Computed values

Compound	Symmetry	Case	expt.	Method	Calculated minimum vertical band gap [eV]
barium titanate	P4mm	using the PbTiO3 cell parameters	unstrained BaTiO3 (P4mm): smallest direct gap 3.05 eV (298 K, optical absorption)	DFT-PBE	2.759